* BAl$_{2}$N$_{3}$ [Cc, No. 9], under biaxial strain of -1% in the (100) plane: DFT-PBEsol computed E$_{gap}$ 2.77 eV